{"formula": "P42/nmc ZrO2(001) on Fd-3m ZnAl2S4(100)", "xc": "r2SCAN+rVV10", "interface separation energy [J/m2]": 0.651, "shortest nearest-neighbour distance across the interface [Å]": 1.81, "interface dipole barrier [eV]": -0.276}
{"formula": "kagome CoSn(101̄0) grown on rock-salt MgO(100)", "xc": "r2SCAN+rVV10", "remark": "this method failed a lab check: work of separation", "interface separation energy [J/m2]": 0.631}
{"formula": "tetragonal Sn(100) grown on orthorhombic TiSi(001)", "xc": "r2SCAN+rVV10", "interface separation energy [J/m2]": 1.60, "shortest nearest-neighbour distance across the interface [Å]": 2.70, "contact potential difference Φ(film) − Φ(substrate) [eV]": 0.101}
{"formula": "Fm-3m DyH2(110) on P63mc GaN(11-20), fit 3", "xc": "r2SCAN+rVV10", "remark": "this method failed a lab check: work of separation", "interface separation energy [J/m2]": 1.59}